DFT results

Within PBEsol, triclinic lutetium hafnium oxide Lu4Hf3O12(001) surface (P-1) (d_slab = 12.4 Å) is found to have a conduction band minimum below the vacuum level of 2.55 eV.

A freestanding sheet of monoclinic Pt2S3Se3V (Cm) (1-layer) was studied in r2SCAN+D3(BJ) (remark: doubtful), where its conduction band minimum below the vacuum level equals 4.89 eV.